Simulation summary

Within BEEF-vdW, a (110)-oriented surface of tetragonal Al₂PSb [#122] (film thickness 8.2 Å) is found to have an E_vac − E_VBM of 5.50 eV.
Within PBEsol, a (112̄0)-oriented surface of 3R-ScCuO₂ (film thickness 6.4 Å) is found to have an E_vac − E_VBM of 4.35 eV.
A (100)-oriented surface of orthorhombic SiGe [#51] (7.8 Å thick hydrogen-passivated film) was studied in HSEsol+SOC, where its E_vac − E_VBM equals 4.89 eV.
Within HSE06, the (010) surface of Rb2Se5 [C2/m] (21.2 Å film) is found to have an E_vac − E_VBM of 4.67 eV.
Within WC, a nanosheet of Mo₂Te₂SeS (remark: doubtful) is found to have an E_vac − E_VBM of 5.14 eV.
Within r2SCAN, a (112̄0)-oriented surface of hexagonal CsLuTe₂ [#194] (film thickness 8.8 Å) is found to have an E_vac − E_VBM of 4.40 eV.
Within HSE12, a (101̄0)-oriented surface of rhombohedral Pb₂Sn₂SeTe₃ [#166] (film thickness 5.1 Å) is found to have an E_vac − E_VBM of 4.81 eV.
A sheet of MgMoO4 [C2/c] (2 layers) was studied in LDA, where its E_vac − E_VBM equals 8.11 eV.
A (100)-oriented surface of orthorhombic Al₂PAs [#31] (film thickness 7.9 Å) was studied in PBEsol, where its E_vac − E_VBM equals 5.69 eV.
Cl at the O position (site 1 of 3) in a sheet of SnI₂O₆F₂ (substituted fraction x = 1/18) was studied in HSE06 (remark: doubtful), where its E_vac − E_VBM equals 6.87 eV.
Within optB86b-vdW, a (112̄0)-oriented surface of trigonal Pb₂SnSeTe₂ [#156] (film thickness 11.1 Å) is found to have an E_vac − E_VBM of 4.76 eV.
Within MS-PBEl, the (100) surface of Ba2MgBi2 [Cmc21] (7.5 Å film) is found to have an E_vac − E_VBM of 3.26 eV.